First-principles data

## cubic ScF3, interstitial Li
r2SCAN with HSE06 band edges results
remark: further charges may be stable
(+1/0) level relative to the valence band maximum: 6.80 eV
(+1/0) level's depth below the conduction band minimum: 2.00 eV

## defect spinel Zn2Ti3O8, Nb-for-Ti substitution
DD-RSH-CAM results
remark: further charges may be stable
(+1/0) level relative to the valence band maximum: 4.69 eV
(+1/0) level's depth below the conduction band minimum: 1.12 eV

## MgSeO3 (Pnma), interstitial Mg
r2SCAN with HSE06 band edges results
remark: further charges may be stable
(+2/0) level relative to the valence band maximum: 2.77 eV
(+2/0) level's depth below the conduction band minimum: 2.84 eV

## orthorhombic Ba3SnTeS4 (Cmcm, No. 63), K-for-Ba substitution, at (0, 0.35, 0.02), Wyckoff 8f
DD-RSH-CAM results
remark: further charges may be stable
(0/-1) level relative to the valence band maximum: 0.73 eV
(0/-1) level's depth below the conduction band minimum: 2.64 eV